Compound	Space group	Method	Remark	Energy relative to the ordered I4/mmm structure [meV atom⁻¹]
Ti$_{2}$Ag intermetallic	Cmmm, no. 65	optB86b-vdW	doubtful: it includes the strain energy of another functional's geometry	164.1
tantalum hafnium oxide (Ta$_{3}$HfO$_{8}$)	Cmmm, no. 65	r²SCAN	-	0.011
Mg$_{2}$Sc$_{2}$Pd$_{3}$Pt$_{9}$ intermetallic	Fmm2, no. 42	BEEF-vdW	doubtful: it includes the strain energy of another functional's geometry	0.629
Y$_{4}$Sb$_{3}$Bi	Cmmm, no. 65	rMS-RPBEl	doubtful: it includes the strain energy of another functional's geometry	-0.855